Calculated properties

Q: What does r2SCAN meta-GGA give for the Sr_Hf-H_i complex in polar orthorhombic HfO2 [Pca21, #29] (remark: the host may rearrange around Sr_Hf–H_i(+1))?
A: The metastable (+/0) charge transition level above the VBM is 0.12 eV.

Q: What does r2SCAN meta-GGA give for a N_O center in monoclinic ZrO2 [P21/c, #14]?
A: The metastable (4+/3+) charge transition level above the VBM is 0.79 eV, the metastable (3+/2+) charge transition level above the VBM is 0.56 eV, the metastable (2+/+) charge transition level above the VBM is 1.24 eV, the metastable (+/0) charge transition level above the VBM is 1.06 eV and the metastable (0/-) charge transition level above the VBM is 0.86 eV.

Task: estimate the HSE06 hybrid DFT result for the As_N-Li_Ga complex in wurtzite GaN (remark: As_N–Li_Ga(+4) can rearrange into a lower defect; As_N–Li_Ga(+4) may not be converged; As_N–Li_Ga can rearrange into a lower defect; a lower state of As_N–Li_Ga(+4) may be missing).
Answer: metastable (4+/3+) charge transition level above the VBM 0.42 eV and metastable (4+/3+) charge transition level below the CBM 2.78 eV

Q: What does HSE06 hybrid DFT give for the V_O-H_i complex in θ-Al2O3 [C2/m, #12]?
A: The metastable (3+/2+) charge transition level above the VBM is 3.67 eV, the metastable (3+/2+) charge transition level below the CBM is 2.90 eV, the metastable (0/-) charge transition level above the VBM is 5.24 eV and the metastable (0/-) charge transition level below the CBM is 1.33 eV.

Q: What does HSE06 hybrid DFT give for the La_Hf-Si_Hf complex in ordered Hf0.5Zr0.5O2 [Pc, #7] (an ordered alloy) (remark: La_Hf–Si_Hf(-1) can rearrange into a lower defect)?
A: The metastable (-/2-) charge transition level above the VBM is 5.38 eV and the metastable (-/2-) charge transition level below the CBM is 0.20 eV.